Simulation summary

Crystal	Case	Functional	Remark	Result
amorphous Al2O3 with 7.2 OH/nm²	reaction [C4H9O3P]H* + MoOCl4 → [C4H9O3P]MoOCl3* + HCl at a full inhibitor layer of butylphosphonic acid (bound by BuPO3H2 + OH* → PC4H10O3* + H2O; 5.4 per nm²), less one molecule per cell,, 1.11 nm² surface unit cell, gas-phase pressure of 10 Pa	transition-state theory on HSE06-D3(BJ)//r2SCAN+rVV10	not checked against measurements; one patch of a glass that a learned potential made; the reference layer relaxed to a lower form; the slab has a lower form; with estimated vibrations	Arrhenius activation energy of the reaction from the adsorbed state at 400 °C 1.23 eV; decadic logarithm of the rate coefficient in s⁻¹ for reaction out of the adsorbed state at 400 °C 2.8; log10 γ (γ = reaction probability per collision) at 400 °C -7.2
amorphous SiO2 with 4.1 OH per nm²	reaction O-H* + MoCl5 → O-MoCl4* + HCl at a full inhibitor layer of ethanol (bound by EtOH + OH* → C2H5O* + H2O; 3.4 per nm²), less one molecule per cell,, 1.45 nm² cell, gas at 10 Pa	transition-state theory on HSE06-D3(BJ)//r2SCAN+rVV10	not checked against measurements; from a constrained structure, not a true saddle; one patch of a glass that a learned potential made; the slab has a lower form; with estimated vibrations	Arrhenius activation energy of the reaction from the adsorbed state at 400 °C 0.73 eV; decadic logarithm of the rate coefficient in s⁻¹ for reaction out of the adsorbed state at 400 °C 7.7; log10 γ (γ = reaction probability per collision) at 400 °C -2.0
amorphous HfO2 with 6.7 OH/nm²	reaction O-H* + HfCp(NMe2)3 → O-Hf(C5H5)(NMe2)2* + HNMe2 (HfCp(NMe2)3 = (cyclopentadienyl)tris(dimethylamido)hafnium) at a full inhibitor layer of 2,2,6,6-tetramethyl-3,5-heptanedione (enol) (bound by Hthd + OH* → C11H19O2* + H2O; 1.7 per nm²), 1.19 nm² surface unit cell, gas-phase pressure of 10 Pa	transition-state theory on HSE06-D3(BJ)//r2SCAN+rVV10	not checked against measurements; from a constrained structure, not a true saddle; one patch of a glass that a learned potential made; with estimated vibrations	Arrhenius activation energy of the reaction from the adsorbed state at 250 °C 4.37 eV; decadic logarithm of the rate coefficient in s⁻¹ for reaction out of the adsorbed state at 250 °C -34.0; log10 γ (γ = reaction probability per collision) at 250 °C -46.7
clean (110) facet of W	reaction [S]* + Mo(NMe2)4 → NMe2* + [S]Mo(NMe2)3* (Mo(NMe2)4 = tetrakis(dimethylamido)molybdenum) at a full inhibitor layer of butanethiol (bound by BuSH → C4H9* + S* + ½ H2; 2.7 per nm²), 1.48 nm² surface unit cell, gas-phase pressure of 10 Pa	transition-state theory on r2SCAN+rVV10	not checked against measurements; from a constrained structure, not a true saddle; the top may be a constrained point on the way into the layer; with estimated vibrations	Arrhenius activation energy of the reaction from the adsorbed state at 250 °C 0.98 eV; log10 of the first-order pre-exponential factor for reaction of the adsorbed species in s⁻¹ at 250 °C 12.1; decadic logarithm of the rate coefficient in s⁻¹ for reaction out of the adsorbed state at 250 °C 2.6; log10 of the rate constant of the reverse reaction in s⁻¹ at 250 °C 7.5; log10 of the site-normalised forward rate (s⁻¹) at 250 °C, reverse step neglected -3.6
amorphous Si3N4 film surface with NH2 and NH site densities of 4.3 and 4.3 nm⁻², respectively	reaction N-H* + Hf(NMe2)4 → N-Hf(NMe2)3* + HNMe2 (Hf(NMe2)4 = tetrakis(dimethylamido)hafnium) at a full inhibitor layer of dichlorodimethylsilane (bound by SiMe2Cl2 + H* → SiC2H6Cl* + HCl; 2.6 per nm²), less one molecule per cell,, 1.16 nm² surface unit cell, gas-phase pressure of 10 Pa	transition-state theory on HSE06-D3(BJ)//r2SCAN+rVV10	not checked against measurements; its edge-sharing tetrahedra may be unusually reactive; one patch of a glass that a learned potential made; the slab has a lower form; with estimated vibrations	Arrhenius activation energy of the reaction from the adsorbed state at 250 °C 0.99 eV; decadic logarithm of the rate coefficient in s⁻¹ for reaction out of the adsorbed state at 250 °C -0.5; log10 of the rate constant of the reverse reaction in s⁻¹ at 250 °C 3.1; log10 γ (γ = reaction probability per collision) at 250 °C -11.3
clean (0001) facet of Co	reaction MoCl5 → MoCl4* + Cl* at a full inhibitor layer of acetylacetone (enol) (bound by Hacac → C5H7O2* + ½ H2; 2.7 per nm²), less one molecule per cell,, 1.47 nm² surface unit cell, gas-phase pressure of 10 Pa	transition-state theory on optB88-vdW//r2SCAN+rVV10	not checked against measurements; with estimated vibrations	Arrhenius activation energy of the reaction from the adsorbed state at 400 °C 1.30 eV; decadic logarithm of the rate coefficient in s⁻¹ for reaction out of the adsorbed state at 400 °C 3.5; log10 of the rate constant of the reverse reaction in s⁻¹ at 400 °C 10.6; log10 of the site-normalised forward rate (s⁻¹) at 400 °C, reverse step neglected 3.4
bare Ru(0001)	reaction [CHO2]* + HfCl4 → Cl* + [CHO2]HfCl3* at a full inhibitor layer of HCOOH (bound by HCOOH → CHO2* + ½ H2; 7.6 per nm²), less one molecule per cell,, 1.57 nm² cell, gas at 10 Pa	transition-state theory on rev-vdW-DF2//r2SCAN+rVV10	not checked against measurements; with estimated vibrations	Arrhenius activation energy of the reaction from the adsorbed state at 250 °C 0.35 eV; decadic logarithm of the rate coefficient in s⁻¹ for reaction out of the adsorbed state at 250 °C 9.7; log10 of the rate constant of the reverse reaction in s⁻¹ at 250 °C 12.5; log10 of the site-normalised forward rate (s⁻¹) at 250 °C, reverse step neglected 4.1
clean (110) facet of Mo	reaction Hf(OiPr)4 → C12H27HfO4* + H* (by C-H scission; Hf(OiPr)4 = tetraisopropoxohafnium), 1.54 nm² surface unit cell, gas-phase pressure of 10 Pa	transition-state theory on optB88-vdW//r2SCAN+rVV10	r2SCAN+rVV10 missed its lab check on sticking probabilities; with estimated vibrations	Arrhenius activation energy of the reaction from the adsorbed state at 250 °C 0.53 eV; decadic logarithm of the rate coefficient in s⁻¹ for reaction out of the adsorbed state at 250 °C 7.5; log10 of the rate constant of the reverse reaction in s⁻¹ at 250 °C 1.3; log10 γ (γ = reaction probability per collision) at 250 °C 0.0